crystal & space group & method & result \\
\hline
SrDyV$_2$O$_6$ (strontium dysprosium vanadium oxide) & P$\bar{1}$ & r2SCAN+U & energy of formation -3.12 eV per atom \\
F6 Mo1 Na2 Si1 & Fm$\bar{3}$m & r2SCAN+U & volume 17.5 Å³ per atom \\